When magnesium-site chromium in magnesium monoxide (charge 0, spin 2, about D4h symmetry, nucleus: Cr with 6 O at 2.07 to 2.20 Å, part of the defect and with the most spin) is calculated with r²SCAN on HSE06 geometries, the net spin on the atom (in its Voronoi cell) is 3.638 electrons.
When the reaction CoCp(CO)2 → Co(C5H5)(CO)* + CO* (dissociative adsorption) on TiN(100) surface, no adsorbates or surface termination groups (in-plane supercell area 1.16 nm²) is calculated with rev-vdW-DF2//r²SCAN+rVV10 (remark: not checked against measurements; its electronic state is in doubt), the adsorption energy before reaction (negative if bound) is -0.94 eV.